First-principles data

## low-density amorphous structure of InGaZnO4 at 5.24 grams per cubic centimetre, O atom (bonded to 3 In and 1 Zn; 3.28 Å from the defect) at an O vacancy (charge +2; the missing O was bonded to 2 In and 1 Ga; nearest metals In at 2.4 Å, Ga at 2.5 Å, In at 2.6 Å, Ga at 3.2 Å and In at 3.4 Å)
LAK on r2SCAN geometries results
remark: such values missed their lab check; a learned potential made the glass
nuclear quadrupole coupling constant C_Q of ¹⁷O: 2.65 MHz

## amorphous In-Ga-Zn oxide (In:Ga:Zn = 10:1:1), O atom (bonded to 3 In and 1 Zn; to 2 In and 1 Zn without the defect; 3.26 Å from the defect) at an O vacancy holding two H (charge 0; as two H on metals; the missing O was bonded to 3 In and 1 Zn; nearest metals In at 2.1 Å, In at 2.2 Å, Zn at 2.3 Å, In at 3.1 Å and In at 3.2 Å)
LAK on r2SCAN geometries results
remark: such values missed their lab check; a learned potential made the glass
nuclear quadrupole coupling constant C_Q of ¹⁷O: 2.31 MHz

## amorphous oxide with a metal composition of In:Ga:Zn = 3:1:2, O atom (neighbours Zn at 1.97 Å (which has 4 O), Zn at 2.02 Å (4 O), In at 2.08 Å (5 O), Zn at 2.10 Å (5 O); 2.47 Å from the defect) at an O vacancy (charge +2; the missing O was bonded to 2 In and 2 Zn; nearest metals Zn at 2.1 Å, In at 2.4 Å, In at 2.5 Å, Zn at 2.5 Å and In at 3.2 Å)
HSE06 on r2SCAN geometries results
remark: such values missed their lab check; a learned potential made the glass; the sign means little, as η is near 1
nuclear quadrupole coupling constant C_Q of ¹⁷O: -2.83 MHz
quadrupolar asymmetry: 0.89

## amorphous oxide with a metal composition of In:Ga:Zn = 1:3:2, O atom (bonded to 1 In and 2 Ga; to 1 In and 3 Ga without the defect; 3.88 Å from the defect) at interstitial H (charge -1; as a hydroxyl; nearest metals Ga at 2.3 Å, Zn at 2.5 Å, Ga at 2.8 Å, Zn at 2.8 Å and Ga at 2.9 Å)
r²SCAN results
remark: such values missed their lab check; a learned potential made the glass; metals trap two of the electrons, and in HSE06 such forms are almost never as stable as charge +1; the sign means little, as η is near 1
nuclear quadrupole coupling constant C_Q of ¹⁷O: -1.55 MHz
quadrupolar asymmetry: 0.94

## amorphous ternary oxide containing indium and gallium in a mole ratio of 1 to 1, O atom (bonded to 2 In and 1 Ga; 3.27 Å from the defect) at an O vacancy holding one H (charge +1; as H on metal; the missing O was bonded to 2 In and 1 Ga; nearest metals Ga at 1.7 Å, In at 2.1 Å, In at 2.8 Å, Ga at 3.1 Å and Ga at 3.2 Å)
r²SCAN results
remark: such values missed their lab check; a learned potential made the glass
nuclear quadrupole coupling constant C_Q of ¹⁷O: 5.32 MHz
quadrupolar asymmetry: 0.38

## amorphous oxide with a metal composition of In:Ga:Zn = 2:1:1, O atom (neighbours Zn at 1.95 Å (which has 4 O), In at 2.03 Å (6 O), In at 2.06 Å (5 O); 2.58 Å from the defect) at interstitial H (charge -1; as H on metal; nearest metals Ga at 1.6 Å, In at 2.1 Å, Ga at 2.9 Å, Ga at 3.3 Å and Ga at 3.7 Å)
LAK on r2SCAN geometries results
remark: such values missed their lab check; a learned potential made the glass; usually not the lowest form at this charge; includes a lasting rearrangement of the glass
nuclear quadrupole coupling constant C_Q of ¹⁷O: 4.90 MHz
quadrupolar asymmetry: 0.44

## amorphous Ga2O3, O atom (bonded to 3 Ga; 2.66 Å from the defect) at an O vacancy (charge 0; the missing O was bonded to 3 Ga; nearest metals Ga at 1.5 Å, Ga at 1.7 Å, Ga at 2.0 Å, Ga at 2.8 Å and Ga at 3.1 Å)
LAK on r2SCAN geometries results
remark: such values missed their lab check; a learned potential made the glass
nuclear quadrupole coupling constant C_Q of ¹⁷O: 5.23 MHz

## amorphous oxide with a metal composition of In:Ga:Zn = 1:3:6, O atom (bonded to 2 Ga and 1 Zn; 3.44 Å from the defect) at an O vacancy holding one H (charge +1; as H on metal; the missing O was bonded to 1 In and 2 Zn; nearest metals Zn at 1.9 Å, In at 2.1 Å, Zn at 2.4 Å, Zn at 3.0 Å and Zn at 3.0 Å)
r²SCAN results
remark: such values missed their lab check; a learned potential made the glass
nuclear quadrupole coupling constant C_Q of ¹⁷O: 5.49 MHz
quadrupolar asymmetry: 0.46

## amorphous ternary oxide containing gallium and zinc in a mole ratio of 5 to 1, O atom (bonded to 3 Ga at 1.88 to 1.99 Å), no defects, quench #2
r²SCAN results
remark: such values missed their lab check; a learned potential made the glass
nuclear quadrupole coupling constant C_Q of ¹⁷O: 4.80 MHz
quadrupolar asymmetry: 0.17

## amorphous oxide with a metal composition of In:Ga:Zn = 2:1:2, O atom (bonded to 2 In, 1 Ga and 1 Zn at 1.85 to 2.31 Å), no defects, quench #2
r²SCAN results
remark: such values missed their lab check; a learned potential made the glass
nuclear quadrupole coupling constant C_Q of ¹⁷O: 2.77 MHz
quadrupolar asymmetry: 0.76

## amorphous oxide with a metal composition of In:Ga:Zn = 2:2:1, O atom (bonded to 1 In, 1 Ga and 1 Zn at 1.83 to 2.13 Å), no defects, quench #8
r2SCAN with semicore states results
remark: such values missed their lab check; a learned potential made the glass
nuclear quadrupole coupling constant C_Q of ¹⁷O: 6.00 MHz

## amorphous ternary oxide containing indium and zinc in a mole ratio of 5 to 1, O atom (bonded to 4 In; 3.99 Å from the defect) at interstitial H (charge +1; as a hydroxyl; nearest metals In at 2.6 Å, In at 2.7 Å, In at 2.9 Å, In at 3.0 Å and In at 3.2 Å)
HSE06 on r2SCAN geometries results
remark: such values missed their lab check; a learned potential made the glass
nuclear quadrupole coupling constant C_Q of ¹⁷O: 2.58 MHz

## amorphous oxide with a metal composition of In:Ga:Zn = 2:1:3, O atom (bonded to 4 In; 3.79 Å from the defect) at an O vacancy holding one H (charge +1; as H on metal; the missing O was bonded to 2 In and 1 Zn; nearest metals Zn at 1.8 Å, In at 2.0 Å, In at 2.3 Å, In at 3.3 Å and Zn at 3.5 Å)
r²SCAN results
remark: such values missed their lab check; a learned potential made the glass
nuclear quadrupole coupling constant C_Q of ¹⁷O: -1.55 MHz
quadrupolar asymmetry: 0.79

## amorphous ternary oxide containing gallium and zinc in a mole ratio of 1 to 5, O atom (bonded to 2 Ga and 1 Zn; 2.87 Å from the defect) at interstitial H (charge -1; as H on metal; nearest metals Zn at 1.6 Å, Zn at 1.8 Å, Zn at 1.9 Å, Zn at 3.3 Å and Zn at 3.4 Å)
r²SCAN results
remark: such values missed their lab check; a learned potential made the glass; usually not the lowest form at this charge; the sign means little, as η is near 1
nuclear quadrupole coupling constant C_Q of ¹⁷O: -4.47 MHz
quadrupolar asymmetry: 0.95

## amorphous In-Ga-Zn oxide (In:Ga:Zn = 3:1:1), O atom (bonded to 2 In and 2 Zn at 1.93 to 2.19 Å), defect-free, quenched sample 3
HSE06 on r2SCAN geometries results
remark: such values missed their lab check; a learned potential made the glass
nuclear quadrupole coupling constant C_Q of ¹⁷O: -2.56 MHz

## amorphous Ga-Zn oxide (Ga:Zn = 1:2), O atom (bonded to 1 Ga and 3 Zn; 2.63 Å from the defect) at an O vacancy holding two H (charge +2; as one H on metal and a hydroxyl; the missing O was bonded to 1 Ga and 3 Zn; nearest metals Ga at 1.9 Å, Zn at 1.9 Å, Zn at 2.1 Å, Zn at 2.8 Å and Zn at 3.3 Å)
r²SCAN results
remark: such values missed their lab check; a learned potential made the glass
nuclear quadrupole coupling constant C_Q of ¹⁷O: -2.22 MHz
quadrupolar asymmetry: 0.70

## amorphous oxide with a metal composition of In:Ga:Zn = 1:2:1, O atom (bonded to 2 In and 1 Zn; 2.61 Å from the defect) at interstitial H (charge +1; as a hydroxyl; nearest metals Zn at 2.5 Å, Zn at 2.5 Å, Zn at 2.5 Å, Ga at 3.2 Å and Ga at 3.2 Å)
HSE06 on r2SCAN geometries results
remark: such values missed their lab check; a learned potential made the glass
nuclear quadrupole coupling constant C_Q of ¹⁷O: 5.95 MHz

## amorphous oxide with a metal composition of In:Ga:Zn = 1:1:2, O atom (bonded to 1 In, 1 Ga and 1 Zn; 2.75 Å from the defect) at an O vacancy holding two H (charge +2; as one H on metal and a hydroxyl; the missing O was bonded to 1 In, 1 Ga and 2 Zn; nearest metals In at 2.0 Å, Zn at 2.2 Å, Zn at 2.4 Å, Ga at 2.6 Å and Zn at 3.5 Å)
HSE06 on r2SCAN geometries results
remark: such values missed their lab check; a learned potential made the glass; includes a lasting rearrangement of the glass; the sign means little, as η is near 1
nuclear quadrupole coupling constant C_Q of ¹⁷O: 3.53 MHz

## amorphous In-Ga oxide (In:Ga = 3:1), O atom (bonded to 2 In and 1 Ga at 1.94 to 2.12 Å), defect-free, quenched sample 4
LAK on r2SCAN geometries results
remark: such values missed their lab check; a learned potential made the glass
nuclear quadrupole coupling constant C_Q of ¹⁷O: 4.50 MHz

## amorphous oxide with a metal composition of In:Ga:Zn = 1:1:4, O atom (bonded to 1 Ga and 3 Zn at 1.86 to 2.09 Å), no defects, quench #4
r²SCAN results
remark: such values missed their lab check; a learned potential made the glass
nuclear quadrupole coupling constant C_Q of ¹⁷O: -3.18 MHz
quadrupolar asymmetry: 0.77

## amorphous In2O3, O atom (bonded to 4 In; 3.09 Å from the defect) at an O vacancy holding one H (charge -1; as H on metal; the missing O was bonded to 3 In; nearest metals In at 1.8 Å, In at 1.9 Å, In at 2.2 Å, In at 3.5 Å and In at 3.5 Å)
LAK on r2SCAN geometries results
remark: such values missed their lab check; a learned potential made the glass; it may ionize in a larger cell; metals trap two of the electrons, and in HSE06 such forms are almost never as stable as charge +1
nuclear quadrupole coupling constant C_Q of ¹⁷O: -1.98 MHz

## amorphous oxide with a metal composition of In:Ga:Zn = 4:2:3, O atom (bonded to 1 In, 1 Ga and 1 Zn at 1.95 to 2.10 Å), no defects, quench #2
LAK on r2SCAN geometries results
remark: such values missed their lab check; a learned potential made the glass
nuclear quadrupole coupling constant C_Q of ¹⁷O: 4.81 MHz